Relaxed structures from a DFT study of a C vacancy near the interface of Al2O3 on 4H-SiC(0001)

They can include metastable forms and reference structures, such as a clean host or a free molecule. Learned potentials proposed many of the starting structures, and made any amorphous part.

A periodic cell (Al50C74H4O81Si75, charge +3, net moment 1 μB), relaxed in r2SCAN:
284
Lattice="11.0974 0 0 -0.4268 11.0892 0 0.2194 0.2714 24.2736" pbc="T T T"
C 8.176 0.787 0.127
C 10.323 3.069 0.235
C 7.312 3.735 0.218
C 4.278 4.428 0.182
C 6.482 6.646 0.228
C 0.442 8.197 0.205
C 5.583 9.619 0.178
C 0.06 0.083 0.296
C 5.172 1.51 0.321
C 3.431 7.5 0.293
C 8.68 8.906 0.255
C 2.591 10.465 0.297
C 2.209 2.326 0.388
C 1.29 5.225 0.379
C 9.46 5.969 0.43
Si 6.482 0.257 0.802
Si 8.604 2.512 0.795
Si 5.606 3.263 0.846
Si 4.739 6.178 0.77
Si 6.891 8.393 0.783
Si 9.001 10.675 0.849
Si 0.456 1.832 0.89
Si 7.729 5.439 0.901
Si 1.704 7.005 0.867
Si 3.925 9.199 0.906
Si 0.875 9.889 0.882
Si 3.492 1.065 0.989
Si 2.635 4.047 1.006
Si 9.915 7.691 0.981
Si 10.704 4.731 1.057
C 6.47 0.298 2.73
C 8.6 2.522 2.735
C 4.736 6.223 2.715
C 6.907 8.44 2.711
C 3.475 1.062 2.837
C 0.492 1.805 2.789
C 5.602 3.269 2.759
C 7.732 5.468 2.792
C 1.751 6.967 2.781
C 9.882 7.705 2.842
C 3.893 9.204 2.783
C 0.916 9.926 2.78
C 9.025 10.67 2.754
C 2.617 4.026 2.859
C 10.72 4.74 2.893
Si 1.758 0.563 3.412
Si 9.87 1.306 3.392
Si 6.893 2.031 3.365
Si 3.914 2.794 3.439
Si 8.998 4.236 3.432
Si 6.019 4.997 3.388
Si 3.048 5.761 3.415
Si 8.157 7.203 3.391
Si 5.187 7.947 3.35
Si 2.19 8.692 3.402
Si 10.299 9.444 3.403
Si 7.319 10.165 3.368
Si 4.347 10.913 3.41
Si 0.912 3.512 3.466
Si 0.063 6.478 3.454
C 1.765 0.571 5.311
C 9.874 1.312 5.304
C 6.887 2.044 5.285
C 3.904 2.794 5.335
C 9.014 4.257 5.33
C 6.022 5.007 5.298
C 3.045 5.753 5.325
C 0.062 6.481 5.342
C 8.151 7.216 5.291
C 5.178 7.955 5.271
C 2.194 8.698 5.309
C 10.302 9.448 5.3
C 7.317 10.173 5.281
C 4.332 10.918 5.308
C 0.916 3.517 5.357
Si 6.468 0.319 5.906
Si 3.477 1.064 5.92
Si 0.481 1.79 5.941
Si 8.586 2.537 5.928
Si 5.618 3.284 5.923
Si 10.727 4.752 5.948
Si 7.73 5.494 5.917
Si 4.755 6.241 5.924
Si 1.77 6.977 5.931
Si 9.854 7.716 5.883
Si 6.877 8.453 5.899
Si 3.909 9.188 5.909
Si 0.915 9.938 5.894
Si 9.02 10.678 5.906
Si 2.622 4.028 5.951
C 6.463 0.323 7.801
C 3.475 1.071 7.817
C 8.589 2.546 7.831
C 5.621 3.295 7.825
C 7.741 5.507 7.815
C 4.748 6.246 7.833
C 9.846 7.723 7.775
C 6.868 8.457 7.796
C 3.908 9.193 7.824
C 0.922 9.933 7.806
C 9.024 10.681 7.813
C 0.49 1.787 7.852
C 2.617 4.04 7.862
C 10.735 4.761 7.854
C 1.759 6.993 7.862
Si 0.441 8.215 8.273
Si 8.157 0.818 8.431
Si 5.195 1.564 8.422
Si 9.444 6.001 8.427
Si 6.465 6.734 8.444
Si 8.56 8.961 8.4
Si 2.642 10.435 8.413
Si 10.734 11.144 8.443
Si 2.2 2.304 8.454
Si 10.3 3.024 8.454
Si 7.322 3.798 8.464
Si 4.339 4.517 8.46
Si 1.337 5.275 8.491
Si 3.481 7.479 8.466
Si 5.615 9.697 8.451
O 0.269 8.333 10.034
C 8.157 0.815 10.326
C 5.192 1.568 10.3
C 10.312 3.011 10.347
C 9.494 6.05 10.317
C 6.489 6.735 10.335
C 8.547 8.971 10.28
C 2.64 10.407 10.336
C 2.208 2.312 10.37
C 7.343 3.825 10.406
C 4.343 4.511 10.376
C 3.522 7.493 10.396
C 5.624 9.708 10.373
C -0.323 11.061 10.412
C 1.341 5.319 10.458
Si 0.995 9.755 10.802
Si 3.499 1.085 10.937
Si 0.509 1.771 10.947
Si 8.589 2.527 10.901
Si 9.763 7.775 10.901
Si 8.983 10.661 10.925
Si 6.447 0.347 10.982
Si 5.633 3.279 10.959
Si 2.646 4.029 10.992
Si 10.703 4.764 10.993
Si 7.795 5.579 11.032
Si 4.822 6.227 10.973
Si 6.869 8.451 10.99
Si 3.958 9.218 11.001
Si 2.013 6.909 11.254
O 1.456 8.531 12.036
H 0.532 1.744 12.42
H 4.802 6.217 12.465
O 10.005 8.097 12.455
O 6.267 0.475 12.629
O 3.621 1.138 12.603
O 8.477 2.407 12.564
O 5.594 3.16 12.637
O 10.547 4.714 12.571
O 6.898 8.325 12.593
O 8.966 10.705 12.563
O 2.777 3.967 12.683
O 7.98 5.782 12.665
O 3.889 9.344 12.656
Al 3.995 2.777 13.57
Al 4.347 10.957 13.565
Al 9.541 1.079 13.724
Al 6.928 2.267 13.693
Al 9.353 4.091 13.713
Al 7.852 7.327 13.657
Al 2.213 8.636 13.734
Al 9.987 9.439 13.715
Al 2.604 5.168 14.091
O 10.326 2.622 14.157
O 10.479 11.117 14.298
O 2.764 6.99 14.502
O 7.979 0.999 14.628
O 5.039 1.704 14.604
O 7.704 3.73 14.558
O 8.658 8.716 14.61
O 0.555 8.982 14.579
O 2.759 10.212 14.565
O 3.974 4.246 14.801
O 2.015 1.649 14.868
Al 1.059 11.026 14.92
O 1.23 4.49 15.017
Al 0.685 2.748 15.107
O 9.695 5.249 15.055
O 5.237 10.348 15.143
O 7.431 6.735 15.293
Al 7.852 5.059 15.769
Al 6.705 11.158 15.815
Al 0.064 5.478 15.989
Al 3.901 9.588 16.1
Al 4.727 1.362 16.304
Al 8.1 8.32 16.281
O 0.917 6.929 16.434
Al 2.783 7.136 16.384
Al 4.453 4.356 16.498
Al 0.349 8.652 16.569
O 0.539 10.667 16.624
O 10.948 2.363 16.656
O 2.301 8.867 16.708
O 6.243 4.327 16.782
O 4.501 7.92 16.772
O 6.4 1.371 16.886
O 7.384 9.971 16.904
O 3.487 11.074 17.013
O 9.701 8.459 17.102
O 4.048 2.748 17.184
O 3.19 5.516 17.194
O 8.865 5.016 17.322
O 0.322 4.729 17.644
Al 0.227 0.96 17.662
O 7.279 7.401 17.735
Al 6.859 2.895 17.76
Al 10.036 3.546 17.782
Al 1.918 10.41 17.836
O 8.542 2.594 18.138
Al 5.596 7.715 18.203
O 1.88 1.046 18.369
Al 1.872 5.131 18.435
Al 8.622 6.416 18.391
Al 3.28 2.085 18.641
O 0.596 9.024 18.569
O 9.652 11.158 18.562
Al 7.117 10.252 18.699
O 5.524 9.429 18.841
Al 9.902 9.059 18.984
O 10.693 2.516 19.195
O 2.367 3.533 19.21
O 2.733 9.902 19.275
Al 9.14 1.395 19.427
O 6.14 3.424 19.379
O 9.823 7.202 19.397
O 7.363 0.758 19.537
O 4.603 1.144 19.484
O 5.332 6.414 19.51
O 8.176 9.237 19.613
O 1.696 6.415 19.661
Al 4.313 10.423 19.671
O 8.121 5.466 19.788
Al 1.78 8.391 19.835
Al 6.458 5.083 19.975
Al 1.011 2.822 20.156
Al 5.894 2.02 20.497
O 3.353 8.089 20.645
Al 9.447 6.271 20.934
O 10.201 9.679 20.919
O 1.537 1.341 21.034
Al 4.423 6.868 21.086
O 9.627 1.137 21.206
O 0.66 4.179 21.185
Al 1.517 5.803 21.434
Al 8.518 9.163 21.414
O 4.511 10.295 21.427
O 1.362 9.136 21.504
Al 10.743 11.316 21.495
O 4.415 2.532 21.609
O 3.418 5.441 21.6
O -0.049 6.852 21.715
O 8.298 7.375 21.724
O 7.21 2.317 21.791
O 6.435 5.126 21.8
O 5.739 7.861 21.845
O 9.255 4.682 22.023
O 7.272 10.344 21.964
Al 3.022 9.316 22.06
Al 2.976 1.422 22.154
Al 8.267 0.924 22.393
Al 7.663 3.94 22.527
Al 0.011 8.517 22.529
Al 5.756 9.582 22.488
Al 3.942 4.05 22.63
Al 6.891 6.771 22.576
Al 10.844 4.195 22.751
O 2.778 10.947 23.048
O 0.42 0.378 23.144
O 3.529 8.025 23.137
O 9.384 9.159 23.11
O 2.6 2.814 23.183
O 1.227 5.253 23.222
H 5.365 1.773 23.501
H 9.73 6.284 23.615

A periodic cell (Al50C74H4O81Si75, charge +1, net moment 1 μB), relaxed in r2SCAN:
284
Lattice="11.0974 0 0 -0.4268 11.0892 0 0.2194 0.2714 24.2736" pbc="T T T"
C 8.163 0.788 0.119
C 10.311 3.072 0.227
C 7.299 3.737 0.217
C 4.266 4.43 0.18
C 6.47 6.647 0.226
C 0.424 8.199 0.204
C 5.571 9.621 0.178
C 0.044 0.083 0.295
C 5.158 1.51 0.315
C 3.417 7.502 0.288
C 8.661 8.905 0.259
C 2.576 10.467 0.289
C 2.198 2.328 0.38
C 1.278 5.229 0.383
C 9.443 5.971 0.426
Si 6.468 0.259 0.8
Si 8.59 2.512 0.792
Si 5.591 3.263 0.844
Si 4.724 6.18 0.77
Si 6.874 8.393 0.79
Si 0.442 1.833 0.886
Si 7.714 5.44 0.904
Si 1.688 7.01 0.87
Si 3.909 9.199 0.903
Si 0.858 9.889 0.882
Si 8.984 10.675 0.851
Si 3.476 1.065 0.985
Si 2.622 4.049 1.005
Si 9.898 7.692 0.983
Si 10.688 4.734 1.055
C 6.447 0.294 2.724
C 8.578 2.519 2.727
C 4.713 6.22 2.714
C 6.882 8.435 2.712
C 3.453 1.057 2.829
C 0.471 1.803 2.78
C 5.581 3.266 2.754
C 7.71 5.466 2.791
C 1.728 6.966 2.78
C 9.859 7.703 2.84
C 3.869 9.201 2.779
C 0.894 9.922 2.776
C 9.001 10.666 2.751
C 2.598 4.024 2.854
C 10.696 4.739 2.886
Si 1.735 0.558 3.412
Si 9.847 1.302 3.39
Si 6.87 2.025 3.365
Si 3.892 2.788 3.439
Si 8.975 4.232 3.432
Si 5.995 4.992 3.391
Si 3.022 5.76 3.423
Si 8.134 7.201 3.398
Si 5.161 7.944 3.358
Si 2.164 8.689 3.411
Si 10.275 9.44 3.408
Si 7.293 10.16 3.371
Si 4.322 10.907 3.413
Si 0.89 3.511 3.461
Si 0.039 6.477 3.46
C 1.735 0.564 5.302
C 9.845 1.306 5.292
C 6.857 2.031 5.279
C 3.876 2.782 5.326
C 0.889 3.516 5.338
C 8.983 4.249 5.322
C 5.991 4.997 5.294
C 3.011 5.752 5.33
C 0.03 6.478 5.341
C 8.122 7.211 5.292
C 5.146 7.948 5.273
C 2.16 8.691 5.311
C 10.27 9.444 5.296
C 7.282 10.164 5.274
C 4.3 10.906 5.304
Si 6.433 0.305 5.912
Si 3.444 1.05 5.927
Si 0.455 1.79 5.931
Si 8.555 2.526 5.925
Si 5.588 3.271 5.925
Si 2.595 4.017 5.949
Si 10.698 4.746 5.946
Si 7.7 5.487 5.921
Si 4.723 6.232 5.933
Si 9.826 7.715 5.9
Si 6.844 8.446 5.909
Si 3.871 9.179 5.926
Si 0.881 9.932 5.911
Si 8.984 10.671 5.907
Si 1.729 6.977 5.961
C 6.419 0.302 7.802
C 3.437 1.049 7.813
C 0.458 1.794 7.814
C 8.55 2.531 7.818
C 5.589 3.275 7.818
C 2.592 4.02 7.841
C 10.702 4.75 7.833
C 7.709 5.496 7.809
C 4.717 6.231 7.829
C 9.81 7.721 7.778
C 6.829 8.447 7.8
C 3.857 9.177 7.83
C 0.874 9.933 7.799
C 8.977 10.675 7.793
C 1.703 6.989 7.89
Si 8.113 0.803 8.433
Si 5.151 1.544 8.428
Si 2.168 2.284 8.448
Si 10.263 3.016 8.434
Si 9.417 5.994 8.424
Si 0.387 8.242 8.358
Si 8.524 8.958 8.412
Si 10.69 11.158 8.431
Si 7.29 3.785 8.462
Si 4.309 4.499 8.456
Si 1.308 5.239 8.491
Si 6.433 6.721 8.454
Si 3.439 7.457 8.481
Si 5.56 9.673 8.465
Si 2.575 10.415 8.453
O 0.113 8.423 10.075
C 8.09 0.801 10.329
C 5.149 1.544 10.303
C 10.257 3.014 10.315
C 9.473 6.04 10.298
C 6.467 6.716 10.341
C 8.503 8.972 10.29
C 10.687 11.146 10.305
C 2.18 2.265 10.358
C 7.312 3.811 10.393
C 4.322 4.479 10.36
C 1.332 5.194 10.407
C 3.48 7.425 10.381
C 5.545 9.664 10.385
C 2.554 10.384 10.353
Si 3.458 1.035 10.948
Si 0.447 1.776 10.896
Si 8.55 2.514 10.894
Si 9.762 7.774 10.88
Si 8.964 10.681 10.893
Si 6.386 0.303 10.981
Si 5.608 3.254 10.951
Si 2.629 3.967 10.979
Si 10.683 4.743 10.958
Si 7.784 5.564 11.032
Si 4.79 6.201 10.963
Si 6.835 8.44 11.005
Si 3.841 9.158 10.974
Si 1.885 6.815 11.147
Si 0.848 9.93 11.12
H 0.476 1.725 12.372
O 10.547 4.674 12.537
H 4.783 6.179 12.455
O 9.836 7.946 12.508
O 9.025 10.716 12.535
O 6.205 0.369 12.623
O 3.609 1.099 12.62
O 8.466 2.42 12.562
O 5.599 3.138 12.627
O 6.923 8.311 12.605
O 3.73 9.21 12.643
O 2.789 3.937 12.66
O 7.992 5.751 12.658
O 2.035 6.681 12.79
Al 3.975 2.794 13.581
Al 8.08 7.397 13.565
Al 10.14 9.438 13.617
Al 4.293 10.88 13.551
Al 9.587 1.043 13.723
Al 6.928 2.3 13.719
Al 9.377 4.062 13.69
Al 2.298 8.373 13.741
Al 2.643 5.34 14
O 10.358 2.598 14.152
O 10.548 11.1 14.302
O 7.995 1 14.604
O 5.079 1.758 14.611
O 7.737 3.741 14.573
O 8.77 8.827 14.596
O 0.628 8.859 14.557
O 2.806 10.159 14.607
O 3.975 4.296 14.767
O 3.067 7.051 14.812
Al 1.148 11.014 14.846
O 2.074 1.659 14.852
O 1.3 4.521 14.98
Al 0.746 2.779 15.064
O 9.768 5.206 15.052
O 5.244 10.349 15.143
O 7.609 6.799 15.244
Al 7.931 5.106 15.73
Al 6.719 11.157 15.787
Al 0.151 5.477 15.962
Al 3.903 9.584 16.103
Al 8.18 8.357 16.226
Al 4.747 1.364 16.288
Al 4.46 4.375 16.459
O 0.978 6.919 16.492
Al 2.879 7.15 16.548
Al 0.409 8.639 16.499
O 11.008 2.378 16.64
O 0.6 10.643 16.573
O 6.253 4.358 16.761
O 2.328 8.874 16.807
O 6.421 1.374 16.878
O 4.549 7.991 16.916
O 7.423 9.996 16.896
O 3.517 11.085 17.038
O 9.764 8.477 17.098
O 4.064 2.757 17.165
O 8.891 5.033 17.311
O 3.254 5.508 17.293
Al 0.259 0.917 17.553
O 0.36 4.727 17.632
Al 6.879 2.926 17.707
Al 10.065 3.56 17.75
O 7.334 7.43 17.723
Al 1.94 10.405 17.851
O 8.562 2.602 18.067
Al 5.679 7.77 18.258
O 1.871 1.054 18.35
Al 1.893 5.129 18.449
Al 8.654 6.425 18.369
O 9.68 11.217 18.532
Al 3.284 2.085 18.608
O 0.618 9.069 18.616
Al 7.172 10.308 18.684
O 5.598 9.478 18.91
Al 9.937 9.039 18.952
O 10.65 2.62 19.237
O 2.378 3.523 19.22
O 2.744 9.962 19.328
Al 9.175 1.454 19.397
O 6.179 3.445 19.36
O 9.845 7.21 19.393
O 7.4 0.808 19.539
O 4.621 1.172 19.484
O 5.387 6.446 19.538
O 8.231 9.281 19.599
O 1.707 6.424 19.677
Al 4.342 10.454 19.677
O 8.154 5.475 19.776
Al 1.804 8.415 19.842
Al 6.491 5.096 19.964
Al 1.009 2.832 20.146
Al 5.926 2.043 20.469
O 3.392 8.109 20.623
Al 9.453 6.278 20.923
O 1.535 1.35 21.032
O 10.227 9.681 20.961
Al 4.441 6.878 21.085
O 9.637 1.149 21.195
O 0.683 4.186 21.196
Al 1.518 5.817 21.438
Al 8.531 9.178 21.402
O 4.523 10.32 21.442
Al 11.172 0.245 21.49
O 1.385 9.102 21.518
O 4.429 2.551 21.606
O 3.428 5.457 21.603
O -0.059 6.852 21.724
O 8.295 7.387 21.7
O 7.218 2.334 21.79
O 6.455 5.14 21.793
O 5.744 7.878 21.861
O 9.258 4.689 22.024
O 7.28 10.356 21.953
Al 2.991 1.433 22.134
Al 3.041 9.325 22.05
Al 8.275 0.937 22.378
Al 7.667 3.95 22.529
Al 0 8.533 22.52
Al 5.768 9.598 22.489
Al 3.939 4.057 22.625
Al 6.9 6.783 22.575
Al 10.848 4.203 22.746
O 2.764 10.955 23.039
O 0.396 0.369 23.144
O 3.519 8.024 23.13
O 9.361 9.149 23.118
O 2.6 2.815 23.175
O 1.228 5.26 23.226
H 5.355 1.775 23.495
H 9.714 6.288 23.612

A periodic cell (Al50C74H4O81Si75, charge +1, net moment 1 μB), relaxed in r2SCAN:
284
Lattice="11.0974 0 0 -0.4268 11.0892 0 0.2194 0.2714 24.2736" pbc="T T T"
C 8.173 0.782 0.12
C 10.319 3.063 0.221
C 7.309 3.73 0.215
C 4.276 4.421 0.175
C 6.481 6.64 0.223
C 0.434 8.191 0.201
C 5.581 9.614 0.176
C 0.053 0.074 0.289
C 5.17 1.502 0.311
C 3.426 7.493 0.276
C 8.672 8.898 0.256
C 2.584 10.458 0.285
C 2.207 2.319 0.373
C 1.286 5.22 0.376
C 9.454 5.963 0.423
Si 6.48 0.251 0.801
Si 8.6 2.504 0.792
Si 5.603 3.255 0.842
Si 4.736 6.172 0.764
Si 6.886 8.386 0.786
Si 8.994 10.668 0.85
Si 0.451 1.824 0.879
Si 7.725 5.432 0.901
Si 1.699 6.999 0.863
Si 3.92 9.19 0.897
Si 0.868 9.881 0.879
Si 3.488 1.057 0.977
Si 2.631 4.038 0.998
Si 10.698 4.724 1.05
Si 9.909 7.683 0.981
C 6.463 0.284 2.724
C 8.593 2.509 2.727
C 4.732 6.212 2.704
C 6.899 8.427 2.709
C 9.016 10.656 2.75
C 3.47 1.048 2.821
C 0.483 1.794 2.773
C 5.597 3.257 2.751
C 2.611 4.01 2.844
C 7.726 5.456 2.787
C 1.745 6.954 2.771
C 9.874 7.693 2.836
C 3.886 9.191 2.772
C 0.909 9.914 2.771
C 10.71 4.727 2.881
Si 1.752 0.553 3.403
Si 9.863 1.29 3.391
Si 6.886 2.016 3.364
Si 3.908 2.778 3.433
Si 8.99 4.222 3.431
Si 6.012 4.984 3.387
Si 3.044 5.745 3.406
Si 0.054 6.464 3.45
Si 8.149 7.19 3.396
Si 5.18 7.935 3.356
Si 2.183 8.68 3.4
Si 10.291 9.43 3.405
Si 7.311 10.15 3.373
Si 4.338 10.898 3.408
Si 0.904 3.5 3.457
C 1.757 0.56 5.286
C 9.865 1.292 5.297
C 6.876 2.021 5.278
C 3.897 2.77 5.32
C 0.906 3.504 5.337
C 9.001 4.236 5.322
C 6.015 4.988 5.293
C 3.045 5.73 5.298
C 0.05 6.46 5.327
C 8.142 7.199 5.286
C 5.171 7.941 5.274
C 2.186 8.68 5.294
C 10.292 9.432 5.293
C 7.306 10.153 5.28
C 4.321 10.897 5.301
Si 6.455 0.295 5.911
Si 3.464 1.041 5.922
Si 0.476 1.776 5.932
Si 8.575 2.513 5.926
Si 5.608 3.263 5.92
Si 2.616 4.006 5.936
Si 10.714 4.735 5.943
Si 7.723 5.479 5.924
Si 4.745 6.223 5.924
Si 1.762 6.953 5.918
Si 9.852 7.699 5.895
Si 6.874 8.433 5.917
Si 3.892 9.171 5.92
Si 0.908 9.924 5.893
Si 9.01 10.654 5.916
C 6.444 0.291 7.803
C 3.462 1.043 7.813
C 0.48 1.775 7.823
C 8.57 2.513 7.822
C 5.609 3.268 7.814
C 2.612 4.006 7.832
C 10.714 4.737 7.837
C 7.733 5.486 7.817
C 4.74 6.226 7.826
C 1.767 6.935 7.805
C 9.834 7.695 7.769
C 6.871 8.435 7.818
C 3.88 9.172 7.828
C 0.918 9.944 7.767
C 9.012 10.65 7.812
Si 0.467 8.204 8.218
Si 8.141 0.78 8.437
Si 5.176 1.537 8.424
Si 2.19 2.276 8.444
Si 10.282 2.997 8.435
Si 4.325 4.495 8.445
Si 9.438 5.991 8.446
Si 8.584 8.923 8.441
Si 10.732 11.127 8.437
Si 7.311 3.773 8.459
Si 1.326 5.229 8.461
Si 6.453 6.709 8.457
Si 3.448 7.45 8.456
Si 5.591 9.659 8.46
Si 2.597 10.413 8.455
C 8.119 0.767 10.337
C 5.178 1.546 10.3
C 10.267 2.977 10.324
C 4.323 4.488 10.35
C 9.47 6.012 10.334
C 6.451 6.704 10.35
C 8.625 8.915 10.336
C 10.737 11.09 10.325
C 2.195 2.28 10.361
C 7.323 3.793 10.387
C 1.313 5.217 10.386
C 3.396 7.452 10.37
C 5.584 9.644 10.377
C 2.589 10.407 10.369
Si 0.474 1.757 10.904
Si 8.551 2.489 10.902
Si 5.618 3.262 10.939
O 0.46 8.018 10.868
Si 9.002 10.651 10.914
Si 6.404 0.288 10.984
Si 3.492 1.065 10.956
Si 2.624 3.996 10.962
Si 10.679 4.709 10.955
Si 7.771 5.541 11.046
Si 4.745 6.219 10.957
Si 6.874 8.414 11.01
Si 3.867 9.164 10.97
Si 1.758 6.871 11.067
Si 9.837 7.684 11.061
Si 0.942 10.058 11.284
H 0.498 1.702 12.381
H 4.716 6.204 12.449
O 10.566 4.681 12.539
O 6.189 0.343 12.618
O 3.63 1.139 12.631
O 8.441 2.406 12.567
O 5.602 3.172 12.614
O 2.776 3.996 12.645
O 6.889 8.291 12.61
O 3.742 9.219 12.638
O 9.038 10.719 12.556
O 7.979 5.715 12.677
O 1.903 6.825 12.71
O 9.7 7.904 12.692
Al 4.276 10.857 13.525
Al 3.996 2.857 13.57
Al 8.045 7.41 13.601
Al 9.542 1.087 13.738
Al 9.356 4.119 13.685
Al 2.231 8.436 13.742
Al 10.017 9.478 13.738
Al 6.902 2.339 13.753
Al 2.588 5.383 13.969
O 10.329 2.638 14.141
O 10.45 11.137 14.398
O 7.959 1.026 14.617
O 5.108 1.859 14.625
O 7.729 3.763 14.584
O 0.553 8.914 14.603
O 2.772 10.148 14.598
O 8.615 8.92 14.662
O 2.023 1.644 14.85
O 3.947 4.348 14.75
O 2.986 7.064 14.767
Al 1.082 11.003 14.847
O 1.272 4.542 14.964
Al 0.717 2.789 15.057
O 9.748 5.244 15.055
O 5.204 10.403 15.146
O 7.587 6.805 15.268
Al 7.914 5.117 15.747
Al 6.703 11.169 15.801
Al 0.132 5.493 15.966
Al 3.875 9.607 16.102
Al 4.741 1.383 16.274
Al 8.118 8.376 16.275
Al 4.443 4.392 16.442
O 0.954 6.937 16.498
Al 2.85 7.163 16.52
O 10.978 2.397 16.637
Al 0.378 8.656 16.558
O 0.579 10.656 16.598
O 6.237 4.373 16.761
O 2.314 8.887 16.812
O 6.404 1.386 16.894
O 4.533 7.999 16.883
O 7.37 10.013 16.935
O 3.49 11.111 17.029
O 9.721 8.483 17.12
O 4.047 2.775 17.151
O 8.879 5.046 17.32
O 3.236 5.528 17.276
Al 0.238 0.94 17.558
O 0.349 4.738 17.631
Al 6.862 2.94 17.711
O 7.298 7.434 17.742
Al 10.049 3.573 17.756
Al 1.925 10.434 17.85
O 8.544 2.616 18.082
Al 5.636 7.772 18.259
O 1.855 1.082 18.354
Al 1.885 5.142 18.444
Al 8.637 6.442 18.378
O 9.667 11.224 18.54
Al 3.279 2.101 18.598
O 0.596 9.058 18.604
Al 7.13 10.313 18.713
O 5.558 9.477 18.917
Al 9.914 9.06 18.973
O 10.644 2.622 19.232
O 2.376 3.54 19.215
O 2.708 9.983 19.334
Al 9.162 1.461 19.403
O 6.162 3.452 19.362
O 9.829 7.221 19.404
O 4.606 1.178 19.48
O 5.362 6.447 19.54
O 7.376 0.818 19.557
O 8.202 9.288 19.611
O 1.699 6.432 19.678
Al 4.312 10.461 19.685
O 8.136 5.485 19.779
Al 1.79 8.416 19.836
Al 6.473 5.103 19.967
Al 1.009 2.832 20.136
Al 5.925 2.04 20.465
O 3.389 8.125 20.607
Al 9.445 6.278 20.927
O 10.217 9.688 20.94
O 1.531 1.353 21.031
Al 4.426 6.89 21.094
O 9.632 1.156 21.197
O 0.678 4.183 21.189
Al 1.512 5.812 21.436
Al 8.527 9.179 21.409
O 4.516 10.326 21.445
Al 11.167 0.247 21.485
O 1.375 9.095 21.516
O 4.43 2.548 21.604
O 3.421 5.459 21.604
O 11.034 6.847 21.726
O 8.292 7.389 21.708
O 7.216 2.336 21.792
O 6.447 5.139 21.797
O 5.742 7.881 21.859
O 9.256 4.687 22.02
Al 3.031 9.326 22.049
O 7.279 10.359 21.959
Al 2.991 1.432 22.129
Al 8.273 0.94 22.381
Al 7.665 3.951 22.527
Al 0.003 8.522 22.527
Al 5.766 9.601 22.487
Al 3.943 4.055 22.619
Al 6.895 6.783 22.573
Al 10.846 4.197 22.74
O 2.758 10.952 23.035
O 0.397 0.353 23.138
O 3.519 8.014 23.116
O 9.372 9.147 23.113
O 2.602 2.813 23.169
O 1.227 5.253 23.221
H 5.369 1.766 23.491
H 9.723 6.281 23.609
